At the DFT-r2SCAN level, SrZnIn3 in I4mm, tetragonal shows a width of the energy range where the principal components of Re ε differ in sign of 0.17 eV and an average interband dielectric loss factor ε″ over the 800–2500 nm band of 24.
At the r2SCAN+U+rVV10 level, TlVCl3 in P63/mmc, hexagonal shows a mean V spin magnetic moment including the spin polarization it induces of 3 μB.
At the r2SCAN+rVV10 level, AcH2At in P-3m1, trigonal shows an Ac 6d PDOS per atom integrated over occupied states of 1.9, a centroid of the occupied Ac 6d PDOS (E_VBM = 0) of -2.03 eV, an Ac 5f PDOS per atom integrated over occupied states of 0.4, a centroid of the occupied Ac 5f PDOS (E_VBM = 0) of -1.42 eV, a H 1s PDOS per atom integrated over occupied states of 1.1 and a centroid of the occupied H 1s PDOS (E_VBM = 0) of -2.05 eV.
According to DFT-r2SCAN, NbWMo in P3m1, trigonal has a ρλ along the worst axis of 8.13 ×10⁻¹⁶ Ω m².
According to DFT-r2SCAN, Sc2MgAu in P4/mmm, tetragonal has an ε2^inter(3 eV) of 7.4 and an ε2^inter(5 eV) of 7.6.
According to DFT-r2SCAN, Ta2Ru3Si2 in R3m, rhombohedral has a dNN(Ta–Ru) of 2.52 Å and a dNN(Ru–Si) of 2.53 Å.
At the r2SCAN+rVV10 level, neptunium trisulfide (NpS3) in P21/m, monoclinic shows a local magnetic moment on Np of 2.97 μB.
At the r2SCAN+rVV10 level, RbCuIrCl6 in C2, monoclinic shows an unsigned on-site spin magnetic moment (Cu, w/ SOC) of 0.53 μB and a total spin moment (SOC included) of 0.97 μB per formula unit.
According to DFT-r2SCAN, Zr2PdCu in P4/mmm, tetragonal has a Vzz at the Zr nucleus of -1.66 ×10²¹ V/m², an electric field gradient asymmetry η at the zirconium nucleus of 0.84, an unsigned quadrupole coupling constant (QCC) of Zr of 7.06 MHz, a highest NQR transition frequency for Zr of 1.92 MHz, a Vzz at the Pd nucleus of 5.00 ×10²¹ V/m² and an electric field gradient asymmetry η at the palladium nucleus of 0.00.
At the DFT-r2SCAN level, Rh5Cu in P4/mmm, tetragonal shows an ε2^inter(3 eV) of 15 and an ε2^inter(5 eV) of 4.2.
According to r2SCAN+rVV10, CsK2Ag2Cl7 in I4/mmm, tetragonal has a Cs 5p PDOS per atom integrated over occupied states of 6.0, a barycentre of the filled part of the Cs 5p band referenced to the Fermi energy of -6.82 eV, a K 3p PDOS per atom integrated over occupied states of 6.0, a barycentre of the filled part of the K 3p band referenced to the Fermi energy of -12.38 eV, an Ag 4d PDOS per atom integrated over occupied states of 9.5 and a barycentre of the filled part of the Ag 4d band referenced to the Fermi energy of -3.60 eV.
According to DFT-r2SCAN, Ra3EuTa2O9 in P-3m1, trigonal has a density of states at the Fermi energy of 0.17 per eV per atom.
According to r2SCAN+rVV10 shifted to the HSE06 gap, TlBeCrTe3 in P21/m, monoclinic has a computed absorption onset relative to the band gap of 0.34 eV, an absorption threshold for vertical transitions at α = 10 μm⁻¹ of 1.53 eV, a coefficient of direct absorption for 589 nm light of 29 per μm and a theoretical maximum power conversion efficiency of a 0.5 μm thick solar cell from direct absorption of 20.6 %.
According to r2SCAN+U, Tl2Co(SO4)2·6H2O in P21/c has an average volume per atom of 10.9 Å^3/atom.
According to r2SCAN+U, RaNp(PO4)2 in C2/c, monoclinic has an energy above hull (E_hull) of 0.0 meV/atom and a mass per unit volume of 6.66 g/cc.
According to DFT-r2SCAN, MgMnInS4 in Imma, orthorhombic has a ħω_p of 1.51 eV, a Fermi velocity vF (rms) of 3.47 ×10⁵ m/s, an electrical resistivity times electron MFP of 77.3 ×10⁻¹⁶ Ω m², a plasma frequency along the direction where it is lowest of 1.27 eV, a ħω_p (max) of 1.79 eV and a best-axis ρλ of 59.9 ×10⁻¹⁶ Ω m².
At the DFT-r2SCAN level, Zr5MoRu4 in P4/mmm, tetragonal (remark: metallic, and in good metals electrons carry most of the heat) shows a Pugh's ratio B/G of 2.30, a vl of 5.67 km/s, a shear wave velocity of 2.97 km/s, a mean sound velocity vm of 3.33 km/s, a Debye temperature of 381 K and a minimum lattice thermal conductivity of 0.96 W/(m K).
At the DFT-r2SCAN level, CaLaPtCu in Amm2, orthorhombic shows a Cu 3d PDOS per atom integrated over occupied states of 9.8 and a barycentre of the filled part of the Cu 3d band referenced to the Fermi energy of -2.99 eV.
According to DFT-r2SCAN, Sr2Zn6Ge3 in P-62m, hexagonal (remark: metallic, and in good metals electrons carry most of the heat) has a Pugh's ratio B/G of 1.43, a vl of 4.52 km/s, a shear wave velocity of 2.72 km/s, a mean sound velocity vm of 3.01 km/s, a Debye temperature of 331 K and a minimum lattice thermal conductivity of 0.76 W/(m K).
At the DFT-r2SCAN level, Hf3Co2In3 in P-62m shows a computed band gap of 0.00 eV.
At the DFT-r2SCAN level, Ba2Ag3Ga in Imm2, orthorhombic shows a Fermi-level DOS projected onto Ba 5d orbitals (per eV per Ba atom) of 0.72, a Fermi-level DOS projected onto Ag 4d orbitals (per eV per Ag atom) of 0.039, a Fermi-level DOS projected onto Ga 4s orbitals (per eV per Ga atom) of 0.040 and a Fermi-level DOS projected onto Ga 4p orbitals (per eV per Ga atom) of 1.31.
According to DFT-r2SCAN, Y6Co2Ga in Immm, orthorhombic has a largest magnetic moment from the spin density integrated over an atomic sphere of 1.16 μB.
At the DFT-r2SCAN level, Ti2Ni2Ag in P4/mbm, tetragonal shows a 450 nm reflectance of 54 %, a 550 nm reflectance of 52 %, a 633 nm reflectance of 54 % and a 650 nm reflectance of 54 %.
According to r2SCAN+U, CuAsTeO6 in P-31c has an optical dielectric constant (real part, 633 nm) of 4.9 and an ε″(633 nm) of 1.9.